Calculated properties

Zn₂LiRb₃F₈ (P3̄m1) / r²SCAN / average volume per atom 16.2 Å³ per atom
CrMgB₄ (I4̄m2) / r²SCAN / main component V_zz of the EFG tensor at Mg -0.21 ×10²¹ V/m² / electric field gradient asymmetry η at the magnesium nucleus 0.02 / size of the Mg NMR quadrupolar coupling C_Q 1.01 MHz / highest zero-field quadrupole resonance frequency of the Mg nuclei 0.302 MHz / main component V_zz of the EFG tensor at Cr -3.25 ×10²¹ V/m² / electric field gradient asymmetry η at the chromium nucleus 0.74
Sr2SnBiP (P21/m) / r²SCAN+rVV10 / formation enthalpy -0.89 eV/atom
Cu₂Zr₂Si₃ (Cmcm) / r²SCAN / imaginary part of the interband dielectric function at 0.5 eV 70 / imaginary part of the interband dielectric function at 0.75 eV 45 / imaginary part of the interband dielectric function at 1 eV 32 / imaginary part of the interband dielectric function at 1.25 eV 30 / imaginary part of the interband dielectric function at 1.5 eV 22 / imaginary part of the interband dielectric function at 2 eV 23
Bi₅S₇ (C2/m) / r²SCAN+rVV10 / bare Drude plasma energy 2.58 eV / minimum unscreened plasma energy over polarizations 1.21 eV / lowest plasmon energy 1.32 eV / width of the transparency window above the plasmon 0.00 eV / opaque-surface solar absorptance α_sol 60 % / luminous transmittance of a 10 nm thick film 32 %
V₂RbPS₁₀ (Pc) / r²SCAN+rVV10 / mean atoms-in-molecules (AIM) charge on Rb 0.85 e / mean atoms-in-molecules (AIM) charge on V 1.52 e / mean atoms-in-molecules (AIM) charge on P 1.75 e / mean atoms-in-molecules (AIM) charge on S -0.56 e
YSc2Zn (Immm) / r²SCAN / main component V_zz of the EFG tensor at Y 4.87 ×10²¹ V/m² / electric field gradient asymmetry η at the yttrium nucleus 0.69 / main component V_zz of the EFG tensor at Sc 3.26 ×10²¹ V/m² / electric field gradient asymmetry η at the scandium nucleus 0.14 / size of the Sc NMR quadrupolar coupling C_Q 17.4 MHz / highest zero-field quadrupole resonance frequency of the Sc nuclei 3.71 MHz
PtGe (C2/m) / r²SCAN / incompressibility 149 GPa
InZn₂ (P6₃/mmc) / r²SCAN / reflectance at 450 nm 88 % / reflectance at 550 nm 86 % / reflectance at 633 nm 87 % / reflectance at 650 nm 87 %
WVPbO₆ (C2) / r²SCAN+U / average volume per atom 13.7 Å³ per atom
Fe₃Nb₇B₈ (P6/mmm) / r²SCAN / ρ × λ (worst axis) 25.4 ×10⁻¹⁶ Ω m² / current spin polarisation P -9 %
AuIrBa₂Ge (P4/nmm) / r²SCAN / average imaginary part of the interband relative permittivity (800–2500 nm) 25